DFT results

Crystal & Symmetry & Method & Bulk modulus [GPa] \\
\hline
orthorhombic Zn$_{3}$Rb$_{2}$S$_{4}$ & Ibam, No. 72 & r2SCAN+rVV10 & 36 \\